First-principles data

r2SCAN+rVV10 gives CoTi4Te8 (#12) a bare plasma frequency ωpl of 1.97 eV, an rms electron group velocity at EF of 2.82 ×10⁵ m/s, a ρ·λ of 37.7 ×10⁻¹⁶ Ω m², a smallest principal plasma frequency of 1.39 eV, an ωp,max of 2.36 eV and a best-axis ρλ of 26.7 ×10⁻¹⁶ Ω m². r2SCAN predicts that NiAu7Zn4 (#2) has a bare plasma frequency ωpl of 5.42 eV, an rms electron group velocity at EF of 7.90 ×10⁵ m/s, a ρ·λ of 14.3 ×10⁻¹⁶ Ω m², a smallest principal plasma frequency of 4.70 eV, an ωp,max of 5.98 eV and a best-axis ρλ of 12.7 ×10⁻¹⁶ Ω m². r2SCAN predicts that La6IrPd3 (#14) has a bare plasma frequency ωpl of 1.62 eV, an rms electron group velocity at EF of 1.89 ×10⁵ m/s, a ρ·λ of 38.7 ×10⁻¹⁶ Ω m², a smallest principal plasma frequency of 1.56 eV, an ωp,max of 1.69 eV and a best-axis ρλ of 36.3 ×10⁻¹⁶ Ω m². r2SCAN gives NiPt2Zn3 (#123) a bare plasma frequency ωpl of 6.66 eV, an rms electron group velocity at EF of 9.81 ×10⁵ m/s, a ρ·λ of 11.4 ×10⁻¹⁶ Ω m², a smallest principal plasma frequency of 6.24 eV, an ωp,max of 7.42 eV and a best-axis ρλ of 9.52 ×10⁻¹⁶ Ω m². r2SCAN gives Mg8IrCu2 (#12) a bare plasma frequency ωpl of 5.42 eV, an rms electron group velocity at EF of 7.68 ×10⁵ m/s, a ρ·λ of 13.4 ×10⁻¹⁶ Ω m², a smallest principal plasma frequency of 4.57 eV, an ωp,max of 5.95 eV and a best-axis ρλ of 11.2 ×10⁻¹⁶ Ω m². r2SCAN predicts that Ti6CO2N3 (#12) has a bare plasma frequency ωpl of 4.11 eV, an rms electron group velocity at EF of 3.78 ×10⁵ m/s, a ρ·λ of 11.8 ×10⁻¹⁶ Ω m², a smallest principal plasma frequency of 3.07 eV, an ωp,max of 4.90 eV and a best-axis ρλ of 8.53 ×10⁻¹⁶ Ω m². r2SCAN predicts that Ag2Ga2Sn (#127) has a bare plasma frequency ωpl of 7.09 eV, an rms electron group velocity at EF of 10.5 ×10⁵ m/s, a ρ·λ of 10.8 ×10⁻¹⁶ Ω m², a smallest principal plasma frequency of 6.30 eV, an ωp,max of 8.46 eV and a best-axis ρλ of 7.75 ×10⁻¹⁶ Ω m². r2SCAN gives Mg4AuGa (R-3m) a bare plasma frequency ωpl of 5.49 eV, an rms electron group velocity at EF of 8.29 ×10⁵ m/s, a ρ·λ of 14.4 ×10⁻¹⁶ Ω m², a smallest principal plasma frequency of 4.83 eV, an ωp,max of 5.79 eV and a best-axis ρλ of 13.0 ×10⁻¹⁶ Ω m². r2SCAN predicts that Ti2NiPdCu2In2 (#115) has a bare plasma frequency ωpl of 3.11 eV, an rms electron group velocity at EF of 3.50 ×10⁵ m/s, a ρ·λ of 18.6 ×10⁻¹⁶ Ω m², a smallest principal plasma frequency of 3.03 eV, an ωp,max of 3.14 eV and a best-axis ρλ of 18.1 ×10⁻¹⁶ Ω m². r2SCAN predicts that Y2Ni3PdSi4 (#115) has a bare plasma frequency ωpl of 4.93 eV, an rms electron group velocity at EF of 5.45 ×10⁵ m/s, a ρ·λ of 11.4 ×10⁻¹⁶ Ω m², a smallest principal plasma frequency of 4.14 eV, an ωp,max of 5.29 eV and a best-axis ρλ of 9.75 ×10⁻¹⁶ Ω m². r2SCAN gives Nb2V3W6 (C2/m) a bare plasma frequency ωpl of 5.11 eV, an rms electron group velocity at EF of 5.32 ×10⁵ m/s, a ρ·λ of 11.0 ×10⁻¹⁶ Ω m², a smallest principal plasma frequency of 4.27 eV, an ωp,max of 6.06 eV and a best-axis ρλ of 8.24 ×10⁻¹⁶ Ω m². r2SCAN gives HfNi9Si2 (#123) a bare plasma frequency ωpl of 2.22 eV, an rms electron group velocity at EF of 2.27 ×10⁵ m/s, a ρ·λ of 27.1 ×10⁻¹⁶ Ω m², a smallest principal plasma frequency of 2.20 eV, an ωp,max of 2.23 eV and a best-axis ρλ of 26.3 ×10⁻¹⁶ Ω m².